Q: What does HISS give for a nitrogen dangling bond with two Ga neighbours and one Al neighbour plus an added F atom, near the interface of Si3N4 grown on the polar faces of Al0.25Ga0.75N (in the Al0.25Ga0.75N, 1.1 Å away from interface 2 with Si3N4, nitrogen face (000-1)) (remark: one site in one model; the site was built around H, so may be tight; a lower structure may be missing; not checked against measurements)?
A: The binding energy of F relative to a free F atom (positive if bound), charge state 0 before and after binding is 2.41 eV.

Q: What does r²SCAN give for a near-interface V_O–F defect in the m-HfO2(001)/a-SiO2 stack (2.0 Å into the a-SiO2 from interface 1) (remark: one site in one model; a nearby site is lower; a lower state of another sort isn't counted; the passivant doesn't stay bonded at the defect; not checked against measurements)?
A: The binding energy of F relative to a free F atom (positive if bound), charge state 0 before and after binding is 5.60 eV.

Q: What does r²SCAN give for a near-interface V_O plus F for SiO2 on Si(001) (interface model 2) (0.8 Å on the silicon side of interface no. 1) (remark: one site in one model; the passivant doesn't stay bonded at the defect; not checked against measurements)?
A: The binding energy of F relative to a free F atom (positive if bound), charge state 0 before and after binding is 4.04 eV.

Q: What does HISS give for an N-vacancy–F complex near the interface of h-BN on a single MoS2 layer (1.8 Å into the h-BN from interface 1) (remark: one site in one model; includes a wider rearrangement of the stack; not checked against measurements)?
A: The binding energy of F relative to a free F atom (positive if bound), charge state +1 before and after binding is 4.00 eV, the E_b (>0 bound, free F atom reference) with E_F at the VBM of ML MoS2 is 6.00 eV and the binding energy (positive if bound) relative to a free F atom, Fermi level at mid-gap of monolayer MoS2 is 4.93 eV.